DFT results

Task: estimate the r2SCAN+SOC result for Ba3Sn2Sb4 (space group C2/c).
Answer: bandgap (r2SCAN, SOC included) 0.37 eV

Task: estimate the r2SCAN+rVV10 result for GeF$_{4}$ (space group I4/mmm).
Answer: electron effective mass for density of states calculations 0.67 m_e, 300 K effective density of conduction-band states N$_{C}$ 1.4e+19 cm⁻³, hole effective mass 2.9 m_e, m*$_{DOS}$,h 5.4 m_e, effective DOS N$_{v}$ (T = 300 K) 3.2e+20 cm⁻³ and energy offset between the first and second valence bands 0.12 eV

Q: What does DFT-r2SCAN give for UPdSn (space group P6$_{3}$/mmc)?
A: The density of states at the Fermi level with spin-orbit coupling is 0.51 per eV per atom.

Q: What does r2SCAN+rVV10 give for ZrGeTe$_{3}$Se (space group Cmc2$_{1}$)?
A: The calculated smallest direct band-gap energy E$_{g}$,dir is 0.63 eV and the calculated band gap in the presence of spin-orbit coupling is 0.45 eV.